Computed values

Ba2Sr2SnGeS8 (space group Pm); MS1 (remark: doubtful: it includes the strain energy of another functional's geometry); E_f -1.56 eV per atom
cytosine monohydrate (C4H7N3O2); rVV10; E_f -0.26 eV per atom
Ti2GeAs3 (space group P-4m2); HSE06; E_f -0.66 eV per atom
indium gallium nitride InGaN2 (space group Cmmm); mBEEF (remark: doubtful: it includes the strain energy of another functional's geometry); E_f 1.26 eV per atom
cesium scandium bromide Cs3ScBr6 (space group Fm-3m); LDA (remark: doubtful: it includes the strain energy of another functional's geometry); E_f -2.02 eV per atom
HfGa2 intermetallic (space group Cmcm); r2SCAN; E_f -0.41 eV per atom
Nb3Cr2Mo4 intermetallic (space group P-3m1); r2SCAN; E_f 0.09 eV per atom
lanthanum copper gold antimonide La2CuAu3Sb4 (space group P-4m2); PET-MAD-S 1.6 (machine-learned potential); E_f -0.57 eV per atom
Ba2PdNiSb2 (space group P-6m2); WC (remark: doubtful: it includes the strain energy of another functional's geometry); E_f -0.74 eV per atom
CdIn2GeBi4 (space group I-42m); SCAN (remark: doubtful: it includes the strain energy of another functional's geometry); E_f 0.03 eV per atom
LaHg2Tl intermetallic (space group Fm-3m); PET-MAD-S 1.6 (machine-learned potential); E_f -0.45 eV per atom
Rh3Ni4 intermetallic (space group C2/m); LDA (remark: doubtful: it includes the strain energy of another functional's geometry); E_f 0.08 eV per atom